DFT results

At the r2SCAN level, hexagonal CaGdAgF₆ (space group P-6, no. 174) shows a largest local spin moment inside an integration sphere of 6.88 Bohr magnetons.
At the r2SCAN+rVV10 level, Cs2TcBr5Cl (space group I4mm) shows a largest local spin moment inside an integration sphere of 2.09 Bohr magnetons.
According to r2SCAN, tetragonal V₂NiRh₉ (space group P4/mmm, no. 123) has a largest local spin moment inside an integration sphere of 0.70 Bohr magnetons.
At the r2SCAN level, CoIr (space group Pmma) shows a largest local spin moment inside an integration sphere of 2.00 Bohr magnetons.